Calculated properties

crystal	system	theory	remark	result
bare Ru(0001)	Ru atom (in C12H13Ru; bonded to 8 C, and to 3 Ru of the surface) of reacted (benzene)(1,3-cyclohexadiene)ruthenium (split into C12H13Ru (on Ru) and H (on Ru)), coverage 0.99 per nm²	r2SCAN+rVV10	other products may be lower	minimum Ru–C bond length 2.18 Å; maximum bond distance r_max(Ru–C) 2.39 Å; shortest bond length Ru-Ru (to the surface) 2.76 Å; longest bond length Ru-Ru (to the surface) 2.92 Å; height along the surface normal, measured from the adsorbate-free slab's topmost heavy atom 2.4 Å
bare RuAl(110)	Ru atom (bonded to 7 C, and to 2 Al of the surface) of intact adsorbed tricarbonyl(2,3-dimethylbutadiene)ruthenium, coverage 1.00 per nm²	r2SCAN+rVV10	at best metastable, as a reacted form is lower	minimum Ru–C bond length 2.05 Å; maximum bond distance r_max(Ru–C) 2.28 Å; shortest Ru–Al bond length to the surface 2.62 Å; length of the longest bond from ruthenium to surface aluminum 2.64 Å; height along the surface normal, measured from the adsorbate-free slab's topmost heavy atom 2.1 Å
pristine cobalt (0001) substrate	Ru atom (in C10H9Ru; bonded to 10 C) of reacted RuCp2 (split into C10H9Ru (on Co) and H (on Co)), coverage 1.19 per nm²	r2SCAN+rVV10	other products may be lower	minimum Ru–C bond length 2.16 Å; maximum bond distance r_max(Ru–C) 2.23 Å; height along the surface normal, measured from the adsorbate-free slab's topmost heavy atom 3.4 Å
bare Cu(111)	Ru atom (in C5H5Ru; bonded to 5 C, and to 4 Cu of the surface) of the adsorbed product of the step RuCp2 → Ru(C5H5)* + C5H5*, coverage 1.14 per nm²	r2SCAN+rVV10	the product may have lower forms	minimum Ru–C bond length 2.16 Å; maximum bond distance r_max(Ru–C) 2.17 Å; shortest Ru–Cu bond length to the surface 2.35 Å; length of the longest bond from ruthenium to surface copper 3.05 Å; height along the surface normal, measured from the adsorbate-free slab's topmost heavy atom 1.9 Å
bare Ir(111)	Ru atom (in C10H8Ru; bonded to 10 C, and to 2 Ir of the surface) of reacted RuCp2 (split into C10H8Ru (on Ir) and 2 × H (on Ir)), coverage 0.98 per nm²	r2SCAN+rVV10	other products may be lower	minimum Ru–C bond length 2.18 Å; maximum bond distance r_max(Ru–C) 2.27 Å; shortest Ru–Ir bond length to the surface 3.14 Å; length of the longest bond from ruthenium to surface iridium 3.15 Å; height along the surface normal, measured from the adsorbate-free slab's topmost heavy atom 2.9 Å
gaseous tricarbonyl(1,3-cyclohexadiene)ruthenium (Ru(chd)(CO)3)	Ru atom (bonded to 7 C), isolated molecule	r2SCAN+rVV10	-	minimum Ru–C bond length 1.91 Å; maximum bond distance r_max(Ru–C) 2.22 Å
α-cristobalite SiO2(101) surface with 4.9 single silanol groups per nm²	Ru atom (in C7H9Ru; bonded to 5 C, and to 2 O of the surface) of the adsorbed product of the step O-H* + Ru(EtCp)(dmpd) → O-Ru(EtCp)* + Hdmpd (dmpd = 2,4-dimethylpentadienyl), coverage 0.61 per nm²	r2SCAN+rVV10	the product may have lower forms	minimum Ru–C bond length 2.08 Å; maximum bond distance r_max(Ru–C) 2.14 Å; shortest Ru–O bond length to the surface 2.06 Å; length of the longest bond from ruthenium to surface oxygen 2.31 Å; height along the surface normal, measured from the adsorbate-free slab's topmost heavy atom 1.0 Å
pristine molybdenum (110) substrate	Ru atom (bonded to 4 C, and to 4 Mo of the surface) of intact adsorbed RuCp2, coverage 0.89 per nm²	r2SCAN+rVV10	partly dissociated, with a bond stretched by over 18%	minimum Ru–C bond length 2.22 Å; maximum bond distance r_max(Ru–C) 2.40 Å; shortest Ru–Mo bond length to the surface 2.43 Å; length of the longest bond from ruthenium to surface molybdenum 2.81 Å; height along the surface normal, measured from the adsorbate-free slab's topmost heavy atom 1.8 Å